Crystal	Space group	Method	Computed bandgap energy [eV]
rhombohedral PbBi₄Mg₂Ti₃O₁₅	R3c	HSE06	4.1
YRuSi3	Cmmm	r2SCAN	0.0
rhombohedral B₁₂O₁₅N₂	R32	HSE06	6.8
CsTlP2S6	Imm2	HSE06	2.9